orthorhombic HfNiSi₂ (100) surface (Pmn2₁, orthorhombic), 5.7 Å film by PBE => calculated Eg 0.00 eV
B20 RuSi, P substitutional on Si, 1 in 16 by LDA (remark: doubtful: it includes the strain energy of another functional's geometry) => substitution energy E_sub 0.49 eV
hexagonal NbMoS₄ (P6̄m2, hexagonal), Sb substitutional on Mo, 1 in 4 by optB88-vdW (remark: doubtful) => density of states within about 0.4 eV of the Fermi energy 0.491 states/eV per atom
HfNi4As2 (P42/mnm), (001) surface, 3.8 Å film by r2SCAN+rVV10 => calculated Eg 0.00 eV